[DD-PBE0 on HSE06 geometries] α-quartz silica, (Mg_Si + B_Si) complex, charge state -2, total spin 1/2, approximate point group C1: total boron spin population = -0.01 electrons, total magnesium spin population = 0.00 electrons, total oxygen spin population = 1.01 electrons, total silicon spin population = 0.00 electrons
[r2SCAN] InP (indium phosphide) (space group F-43m), (100) biaxial tension, equal in-plane strains, zero out-of-plane normal stress: normal stress σ along the in-plane [010] direction at the highest point of the stress-strain curve (σ > 0 in tension) = 11.3 GPa, in-plane normal stress component orthogonal to [010] at the stress maximum (positive if tensile) = 11.3 GPa, minimum In–P distance at maximum stress among atoms that are neighbors in the unstrained crystal = 2.75 Å, d_max(In–P) at peak stress over pairs that are neighbors at zero strain = 2.75 Å
[r2SCAN] InGaZnO4 (space group P2/m), W on In's site next to a vacancy of Zn, Ga and Zn ordered in rows, charge +1, on the In site with 6 O at 2.17 to 2.23 Å (remark: such values missed their lab check): initial-state O 1s core-level binding energy shift relative to the pristine crystal for an atom 3.1 Å from the defect center (higher value of 2 inequivalent site types at that distance) = -0.66 eV, initial-state O 1s BE shift vs. pristine bulk (one atom, 3.2 Å from defect center) = 0.41 eV, initial-state O 1s BE shift vs. pristine bulk (one atom, 3.6 Å from defect center) = 0.77 eV, initial-state O 1s BE shift vs. pristine bulk (one atom, 3.7 Å from defect center) = -0.15 eV, initial-state O 1s BE shift vs. pristine bulk (one atom, 4.1 Å from defect center) = 0.88 eV, initial-state O 1s BE shift vs. pristine bulk (one atom, 4.2 Å from defect center) = 0.78 eV
[HSE06 on r2SCAN geometries] am-Ga2O3, Ga atom (bonded to 5 O; to 4 O without the defect; 2.35 Å from the defect) at interstitial H (charge +1; as a hydroxyl; nearest metals Ga at 2.3 Å, Ga at 2.4 Å, Ga at 2.5 Å, Ga at 2.7 Å and Ga at 3.1 Å) (remark: such values missed their lab check; a learned potential made the glass): ⁷¹Ga quadrupole coupling constant (C_Q) = -8.0 MHz
[rev-vdW-DF2] H-transfer step from adsorbed HCHO to the Ru(10-15) surface, HCHO* → HCO* + H* (remark: this method missed its lab check): activation barrier relative to the adsorbed reactant = 0.22 eV, ETS relative to the gas-phase reactant = -1.59 eV
[transition-state theory on rev-vdW-DF2//r2SCAN+rVV10] clean (110) facet of Mo, reaction Ru(tmm)(CO)3 → Ru(tmm)(CO)2* + CO* (Ru(tmm)(CO)3 = tricarbonyl(trimethylenemethane)ruthenium) at a full inhibitor layer of butylphosphonic acid (bound by BuPO3H2 → PC4H10O3* + ½ H2; 5.9 per nm²), in-plane cell area 1.54 nm², pressure of the gas 10 Pa (remark: not checked against measurements; a surface atom is drawn up, over an unknown barrier; from a constrained structure, not a true saddle; its electronic state is in doubt; the final products' energy is unknown; the inhibitors move aside, over an unknown barrier; with estimated vibrations): base-10 logarithm of the per-site net rate in s⁻¹ at 150 °C, assuming no competing reactions = -123.3, base-10 logarithm of the per-site net rate in s⁻¹ at 250 °C, assuming no competing reactions = -100.3, base-10 logarithm of the per-site net rate in s⁻¹ at 350 °C, assuming no competing reactions = -84.6
[RPBE//r2SCAN+rVV10] clean p(2×2)-reconstructed Si(100) surface with asymmetric (buckled) dimers after uptake of 13.5 Br atoms/nm², reaction HBr(g) → Br(surface) + 1/2 H2(g), surface area of 1.18 nm² per cell (remark: r2SCAN+rVV10 missed its lab check on metals; a rebuilt layer, which a real surface needn't reach): mean energy change of the reaction on going from zero to this coverage = -0.73 eV
[r2SCAN + transition-state theory with r2SCAN vibrations] NbSi2 (niobium disilicide) (space group P6222), off-stoichiometric, +0.2 at.% Si (remark: this method missed its lab check on diffusion in compounds; a lower path may exist): local Arrhenius slope −kB ∂ln D/∂(1/T) at 300 °C for net-transport, non-tracer D of Nb within the basal plane = 4.36 eV, log10[D_Nb (cm² s⁻¹)] for net mass transport, not tracer diffusion, at 100 °C, ⊥ c = -62.4, log10[D_Nb (cm² s⁻¹)] for net mass transport, not tracer diffusion, at 300 °C, ⊥ c = -41.7, log10[D_Nb (cm² s⁻¹)] for net mass transport, not tracer diffusion, at 400 °C, ⊥ c = -36.1, pre-exponential factor of the net-transport (non-tracer) diffusion coefficient of Nb in the basal plane = 0.0004 cm²/s, Va of basal-plane D_Nb (net-transport diffusivity, not tracer) = 0.86 atomic volumes
[PBE0-D3(BJ)/SMD//B3LYP-D4] Si–N bond cleavage by aqueous HF2⁻ in the silicon nitride cluster model Si(NHSiH3)(OH)2-NHSiH3, 1 M etchant, 3 more waters treated explicitly, associative channel, distinct from the lowest-lying path found (remark: this method missed its lab check; ωB97M-V's Si-N barriers are far below those from measured etch rates): Gibbs free energy barrier at 25 °C (largest rise from the reactants or any preceding minimum) = 56.3 kJ mol⁻¹
[r2SCAN+rVV10 on rev-vdW-DF2 geometries] clean TiO2 anatase (101), ordered monolayer of the sulfonic acid C4H10O3S (R-SO3H → RSO3* + H*, R = butyl, H* on a surface anion), grafting density 2.58 molecules/nm², 1 per simulation cell (remark: this kind of calculation missed its lab check; such changes were mostly too negative): vacuum level shift ΔE_vac on coating, excluding band bending = -0.14 eV
[RPBE//rev-vdW-DF2] the reaction Ti(C6H6)* → Ti* + C6H6* on Si-terminated C49-TiSi2(021) (axes a < c < b) (remark: only an estimate, as no saddle converged): activation barrier relative to the adsorbed reactant = 1.70 eV
[PBEsol ΔSCF on r2SCAN geometries] monoclinic HfO2(010) sandwiched between W(110) electrodes with 5.6 additional O atoms/nm², mean line of the regular O atoms 3 to 5.5 Å from the metal in the monoclinic HfO2(010) in a stack (remark: one small model of the interface; the oxide's binding energies are probably too high): binding energy of the oxygen 1s core level from the Fermi energy, calibrated using one experimental line = 531.15 eV
[r2SCAN+rVV10] amorphous Si2N2O surface with 1.7 NH2/nm², 3.4 OH/nm² and 3.4 NH/nm², etch step (*NH)2(*O)SiF + H2O(g) → (*NH)(*O)SiF(OH) + *NH2 (H2O breaking the Si-N back bond), 1.18 nm² cell, at the silicon atom that initially has bonds of 1.59 Å to fluorine, 1.64 Å to oxygen and 1.69 and 1.71 Å to nitrogen and loses the 1.71 Å bond (remark: its edge-sharing tetrahedra may be unusually reactive; one patch of a glass that a learned potential made; one site of one small amorphous model; the surface is metastable, as it has a lower form): shift in the cell's outward dipole moment in the adsorbed-product state, referenced to the surface before the step = -0.01 e Å
[r2SCAN-D4//ωB97X-D3(BJ)] gas-phase ion-pair formation e⁻ + AlMe3(NCMe) → AlMe2(NCMe)⁺ + CH3⁻ + e⁻, NCMe: acetonitrile (remark: not checked against measurements): 0 K thermochemical threshold energy = 8.13 eV
[r2SCAN-D4//ωB97X-D3(BJ)] gaseous AlMe(OEt), name: ethoxo(methyl)aluminium (remark: not checked against measurements): VIE = 7.31 eV, adiabatic ionization energy (AIE) = 6.45 eV, E(neutral) − E(anion) with both at the neutral equilibrium geometry = 0.65 eV, electron affinity (adiabatic) = 0.95 eV, anion VDE = 1.20 eV
[rev-vdW-DF2//r2SCAN+rVV10] Si3N4 (amorphous, surface NH2: 4.3 nm⁻², surface NH: 4.3 nm⁻²), etch step (*N)2SiF2 + HCl(g) → (*N)SiClF2 + *NH (HCl breaking the Si-N back bond; once the site has reacted with 1 HF), at the Si atom initially bonded to two F (1.59, 1.61 Å) and two N (1.73, 1.75 Å), 1.73 Å bond cleaved, 1.16 nm² surface cell (remark: not checked against measurements; one patch of a glass that a learned potential made; one site of one small amorphous model; the surface is metastable, as it has a lower form): adsorption energy of the pre-reaction complex (negative if exothermic) = -0.34 eV
[LDA] polar Pca2₁ phase of Hf0.5Zr0.5O2 with 12.5 cat.% Lu and 12.5 cat.% Ta, no applied stress, random alloy modelled by one Hf12Zr12Lu4Ta4O64 SQS, single-domain, axis convention: 1 the longest axis, 3 parallel to P on the fluorite-referenced branch (remark: not checked against measurements): 33 component of the piezoelectric stress tensor e = -1.59 C/m2, 31 component of the piezoelectric stress tensor e = -1.38 C/m2, 32 component of the piezoelectric stress tensor e = -1.46 C/m2, 15 component of the piezoelectric stress tensor e = -0.19 C/m2, 24 component of the piezoelectric stress tensor e = 0.75 C/m2
[transition-state theory on rev-vdW-DF2//r2SCAN+rVV10] bare Co(0001), reaction Mo(MeCp)(CO)2(NO) → C8H6MoNO3* + H* (by C-H scission; Mo(MeCp)(CO)2(NO) = dicarbonyl(methylcyclopentadienyl)(nitrosyl)molybdenum), 0.84 nm² cell, gas at 10 Pa (remark: this method missed its lab check on sticking probabilities; assumes that the H is carried off; other bonds change too; with estimated vibrations): base-10 logarithm of the per-site net rate in s⁻¹ at 150 °C, assuming no competing reactions = 0.5, base-10 logarithm of the per-site net rate in s⁻¹ at 250 °C, assuming no competing reactions = 2.9, base-10 logarithm of the per-site net rate in s⁻¹ at 350 °C, assuming no competing reactions = 4.0, base-10 logarithm of the per-site net rate in s⁻¹ at 450 °C, assuming no competing reactions = 4.1
[HSE06] N on O's site in amorphous In-Ga-Zn oxide (In:Ga:Zn = 3:2:1), mean over 3 sites with 2 In + 2 Ga around the replaced O (remark: a learned potential made the glass; not checked against measurements, and a related check on crystals missed): energy of reaction of ½N2 with the oxygen vacancy of charge 0 to give a filled site of charge -1 (Fermi level at the bottom of the conduction band, negative if energetically favourable) = 0.04 eV
[DD-RSH-CAM] ferroelectric lithium tantalate (space group R3c), Ti_i (remark: a lower state may be missing; the guest may have taken a host atom's site; a further charge may be stable; this method missed its lab check): highest thermodynamically stable charge state = 4 e, q_min (lowest stable charge state) = 0.00 e
[r2SCAN+rVV10] wurtzite-type Al0.67Sc0.33N(0001) capacitor with Ir-terminated IrAl(001) electrodes at zero bias, t = 8 cation layers, ordered zigzag chains of minority cations, IrAl (CsCl type) strained to film, monodomain, abrupt interfaces (remark: this method missed its lab check; the electrode is strained by up to 5.7%; includes any change in the interface's bonding): change in electron barrier height on polarisation reversal (pointing away from the electrode minus towards it) = 0.46 eV, Φn(P away from electrode) − Φn(P toward electrode), scaled to a thick film = 0.48 eV, effective screening length = 0.020 Å
[LAK] half-Heusler MgNiSb (space group F-43m) (remark: not checked against measurements): G/A (ballistic) across (001) = 0.704 ×10¹⁵ S/m², G/A (ballistic) across (110) = 0.694 ×10¹⁵ S/m², G/A (ballistic) across (111) = 0.737 ×10¹⁵ S/m², average Sharvin conductance per unit area over all plane orientations = 0.713 ×10¹⁵ S/m²
[PBEsol on r2SCAN+rVV10 geometries] free-standing wurtzite (P6_3mc) AlN(10-10) slab with 6 cation layers, 2×1 lateral supercell (A = 31 Å²), top and bottom surfaces each carrying 3 H2O (remark: not checked against measurements): formation energy from bulk wurtzite (P63mc) and free H2O molecules at 0 K = -251.1 meV per cation
[HSE06] hexagonal La2O3 (space group P-3m1), vacancy of O, charge -1, spin 1/2, on the O site with 6 La at a mean 2.73 Å, about C3v symmetry, nucleus: La with 7 O at 2.31 to 2.75 Å, 3.98 Å from the atom with the most spin, mean of 3 alike (remark: this charge is never the stable one; the defect's images may have set the spin's place): Voronoi atomic spin population ρ = 0.005 electrons, Nd↑ − Nd↓ in the atom's PAW sphere = 0.003 electrons, f-orbital spin population in the atom's PAW sphere = 0.002 electrons